1. V2CuAl [P4/mmm], neutral aluminum-on-vanadium antisite (Al_V), 32-atom host supercell: HSEsol electronic density of states near the Fermi level (within about 0.4 eV) 0.534 states/eV per atom
2. TaRu2RhAl2 [P4mm], neutral vacancy on the rhodium sublattice (V_Rh) (site 1 of 2), 48-atom host supercell: SCAN+rVV10 electronic density of states near the Fermi level (within about 0.4 eV) 0.515 states/eV per atom
3. Hf3Zr2Ge3 [P63/mcm], scandium atom occupying a zirconium lattice site (Sc_Zr), substituted fraction x = 1/8: DFT-r2SCAN a-axis length 7.999 Å, unit cell dimension c 5.564 Å, average distance from the impurity site to the 8 nearest atoms 2.819 Å, atomic volume change ΔΩ/Ω_0 -0.197 %
4. scheelite-type barium tungstate [I41/a], sodium atom occupying a tungsten lattice site (Na_W), substituted fraction x = 1/8: r2SCANh calculated width of the largest electronic gap close to E_F 2.240 eV, calculated highest occupied to lowest unoccupied eigenvalue gap 0.000 eV, M_tot per cell 5 μB, max. atomic spin moment m_s 0.894 μB